First-principles data

Task: estimate the r²SCAN with HSE06 band edges result for vanadium substituting for magnesium in Mg2ZnO3 (No. 36) (in the growth that favours it most) (remark: further charges may be stable).
Answer: formation energy with Fermi level in mid gap -0.53 eV

Task: estimate the r²SCAN+rVV10 with HSE06 band edges result for PbI2/Sb2Te3 bilayer.
Answer: electron barrier from the lower sheet into the upper 0.116 eV